First-principles data

formula	space group	functional	mixing energy relative to Na₂InSbI₆ and Na₂InSbBr₆ in the R3 structure [meV/atom]
triclinic Na₂InSbI₃Br₃	P1	LDA	6.648